Calculated properties

tetragonal Ga₂SiSe (I4̄2d, no. 122), (001)-oriented surface, outermost layer a half layer of Ga, subsurface SiSe by DFT (r2SCAN) => empty surface states below conduction bottom 0.44 eV, tensile surface stress averaged over directions 0.2 N/m
monoclinic ZnGeAsP (Cc, no. 9), (010)-oriented surface, outermost layer ZnGeAsP, subsurface ZnGeAsP by DFT (r2SCAN) => empty surface states below conduction bottom 0.60 eV, tensile surface stress averaged over directions 0.7 N/m
orthorhombic Ag₃NbSe₂S₂ (Cmm2, no. 35), (110)-oriented surface, outermost layer a half layer of Ag, subsurface Se by r2SCAN+rVV10 => empty surface states below conduction bottom 0.30 eV, tensile surface stress averaged over directions 0.1 N/m
cubic Ga₃AlSb₄ (P4̄3m, no. 215), (100)-oriented surface, outermost layer a half layer of Ga, subsurface 2 Sb by r2SCAN+rVV10 => empty surface states below conduction bottom 0.24 eV, tensile surface stress averaged over directions 0.3 N/m